Calculated properties

- NbAs (I41md), same cell size and shape as NbP: DFT (LDA) lowest optical phonon frequency at Γ (imaginary shown as negative) 168.0 cm^-1
- rock-salt InAs: revPBE+D3(BJ) near-Fermi-level density of states (DOS, window half-width ≈ 0.2 eV) 0.566 states/eV per atom, mean Fermi velocity ⟨v_F⟩ 8.148 10⁵ m/s
- Mo2S3Se, sheet, ε_biax = -1.2% in plane: DFT-r2SCAN computed E_g (direct) 1.833 eV
- RhCoPd2 (C2/m): DFT-PBEsol mean distance between the palladium site and the 12 closest atoms 2.673 Å
- SnZnSSe (P-6m2): optB88-vdW mean atomic volume 30.6 Å^3/atom
- GeBiSbS4, sheet: DFT-r2SCAN (remark: doubtful) electron affinity 5.98 eV
- Pb4C3Ge (P-4m2): r2SCAN+D3(BJ) (remark: doubtful) near-Fermi-level density of states (DOS, window half-width ≈ 0.2 eV) 0.171 states/eV per atom
- Ti2Ta2Ru5Al (Amm2), uniaxial strain ε = -2% along [001]: DFT-r2SCAN (remark: doubtful) near-Fermi-level density of states (DOS, window half-width ≈ 0.2 eV) 0.287 states/eV per atom